DFT results

Formula, Symmetry, Functional, Result
GeIn4S4, No. 205, DFT (r2SCAN), mean phonon frequency (In) 118 cm-1; mean phonon frequency (Ge) 175 cm-1; mean phonon frequency (S) 240 cm-1
RbCr(C2O4)2·2H2O, No. 12, r²SCAN+U, mean phonon frequency (Rb) 72 cm-1; mean phonon frequency (Cr) 326 cm-1; mean phonon frequency (H) 1672 cm-1; mean phonon frequency (C) 949 cm-1; mean phonon frequency (O) 497 cm-1
BaMnAsO6, P312, r²SCAN+U, mean phonon frequency 365 cm-1; Debye temperature of the mean phonon frequency 699 K; widest phonon gap 40 cm-1; zero point energy 67.8 meV/atom; isochoric specific heat at 298 K 0.465 J/(g K)
AlTb, No. 57, DFT (r2SCAN), mean phonon frequency (Tb) 90 cm-1; mean phonon frequency (Al) 234 cm-1
Ga4Sb2SeSn, No. 121, r²SCAN+rVV10, mean phonon frequency (Ga) 158 cm-1; mean phonon frequency (Sn) 129 cm-1; mean phonon frequency (Sb) 130 cm-1; mean phonon frequency (Se) 142 cm-1
Ag2CuSbSe4, No. 121, r²SCAN+rVV10, mean phonon frequency (Ag) 76 cm-1; mean phonon frequency (Cu) 121 cm-1; mean phonon frequency (Sb) 135 cm-1; mean phonon frequency (Se) 138 cm-1
Bi8Te3, No. 166, r²SCAN+rVV10, mean phonon frequency 76 cm-1; Debye temperature of the mean phonon frequency 146 K; widest phonon gap 0 cm-1; zero point energy 14.2 meV/atom; isochoric specific heat at 298 K 0.132 J/(g K)
barium nickel tungstate, No. 225, r²SCAN+U, mean phonon frequency (Ba) 114 cm-1; mean phonon frequency (Ni) 199 cm-1; mean phonon frequency (W) 198 cm-1; mean phonon frequency (O) 417 cm-1
columbite-type magnesium metavanadate, -, DFT (r2SCAN), mean phonon frequency (Mg) 291 cm-1; mean phonon frequency (V) 357 cm-1; mean phonon frequency (O) 463 cm-1
Br6HfV, No. 162, r²SCAN+U+rVV10, mean phonon frequency (Hf) 117 cm-1; mean phonon frequency (V) 200 cm-1; mean phonon frequency (Br) 118 cm-1
wurtzite-derived magnesium germanium nitride, -, DFT (r2SCAN), mean phonon frequency (Mg) 335 cm-1; mean phonon frequency (Ge) 281 cm-1; mean phonon frequency (N) 582 cm-1
AlGa2MnS6, No. 15, DFT (r2SCAN), mean phonon frequency 234 cm-1; Debye temperature of the mean phonon frequency 449 K; widest phonon gap 0 cm-1; zero point energy 43.5 meV/atom; isochoric specific heat at 298 K 0.534 J/(g K)
GaGeMn2, No. 107, DFT (r2SCAN), mean phonon frequency (Mn) 181 cm-1; mean phonon frequency (Ga) 146 cm-1; mean phonon frequency (Ge) 151 cm-1
CaSe4Sr3, No. 65, r²SCAN+rVV10, mean phonon frequency (Sr) 121 cm-1; mean phonon frequency (Ca) 160 cm-1; mean phonon frequency (Se) 125 cm-1
La(CO3)(OH), P212121, DFT (r2SCAN), mean phonon frequency (La) 133 cm-1; mean phonon frequency (H) 1604 cm-1; mean phonon frequency (C) 1012 cm-1; mean phonon frequency (O) 464 cm-1
AgCr4InSe8, No. 216, DFT (r2SCAN), mean phonon frequency 169 cm-1; Debye temperature of the mean phonon frequency 324 K; widest phonon gap 16 cm-1; zero point energy 31.4 meV/atom; isochoric specific heat at 298 K 0.309 J/(g K)
Pb(IO3)2, Pbcn, r²SCAN+rVV10, mean phonon frequency (Pb) 72 cm-1; mean phonon frequency (I) 198 cm-1; mean phonon frequency (O) 392 cm-1
nickel orthosilicate, No. 62, r²SCAN+U, mean phonon frequency (Ni) 223 cm-1; mean phonon frequency (Si) 579 cm-1; mean phonon frequency (O) 507 cm-1
Cu2GeHgSe3Te, No. 8, r²SCAN+rVV10, mean phonon frequency (Cu) 122 cm-1; mean phonon frequency (Hg) 59 cm-1; mean phonon frequency (Ge) 185 cm-1; mean phonon frequency (Te) 121 cm-1; mean phonon frequency (Se) 153 cm-1
CuSiTm, No. 194, DFT (r2SCAN), mean phonon frequency (Tm) 98 cm-1; mean phonon frequency (Cu) 155 cm-1; mean phonon frequency (Si) 282 cm-1
CaSn2O5, Cmcm, DFT (r2SCAN), mean phonon frequency (Ca) 265 cm-1; mean phonon frequency (Sn) 203 cm-1; mean phonon frequency (O) 433 cm-1
O6PtRuSr2, No. 12, DFT (r2SCAN), mean phonon frequency 319 cm-1; Debye temperature of the mean phonon frequency 611 K; widest phonon gap 112 cm-1; zero point energy 59.2 meV/atom; isochoric specific heat at 298 K 0.351 J/(g K)
NH4In(C2O4)2·2H2O, No. 180, r²SCAN+rVV10, mean phonon frequency (N) 614 cm-1; mean phonon frequency (H) 1715 cm-1; mean phonon frequency (In) 164 cm-1; mean phonon frequency (C) 974 cm-1; mean phonon frequency (O) 484 cm-1
Cl3H3NSc, No. 2, r²SCAN+rVV10, mean phonon frequency (Sc) 232 cm-1; mean phonon frequency (N) 551 cm-1; mean phonon frequency (H) 1687 cm-1; mean phonon frequency (Cl) 166 cm-1
MgMnO6Y2, No. 14, r²SCAN+U, mean phonon frequency (Y) 183 cm-1; mean phonon frequency (Mg) 359 cm-1; mean phonon frequency (Mn) 356 cm-1; mean phonon frequency (O) 442 cm-1
K4Mo2O6S2·3H2O, No. 15, DFT (r2SCAN), mean phonon frequency (K) 115 cm-1; mean phonon frequency (Mo) 270 cm-1; mean phonon frequency (O) 387 cm-1; mean phonon frequency (H) 1665 cm-1; mean phonon frequency (S) 213 cm-1
Ca3O12Si3Y2, No. 230, DFT (r2SCAN), mean phonon frequency (Ca) 206 cm-1; mean phonon frequency (Y) 205 cm-1; mean phonon frequency (Si) 570 cm-1; mean phonon frequency (O) 473 cm-1
Cu2MgO4, No. 160, DFT (r2SCAN), mean phonon frequency (Cu) 243 cm-1; mean phonon frequency (Mg) 352 cm-1; mean phonon frequency (O) 424 cm-1
InSiTe, No. 166, r²SCAN+rVV10, mean phonon frequency (In) 120 cm-1; mean phonon frequency (Si) 290 cm-1; mean phonon frequency (Te) 107 cm-1
ErS3Sc, No. 62, DFT (r2SCAN), mean phonon frequency (Er) 92 cm-1; mean phonon frequency (Sc) 222 cm-1; mean phonon frequency (S) 238 cm-1
yttrium orthoaluminate perovskite, -, DFT (r2SCAN), mean phonon frequency (Y) 190 cm-1; mean phonon frequency (Al) 430 cm-1; mean phonon frequency (O) 470 cm-1
bismuth chromite, No. 15, r²SCAN+U, mean phonon frequency (Bi) 101 cm-1; mean phonon frequency (Cr) 312 cm-1; mean phonon frequency (O) 408 cm-1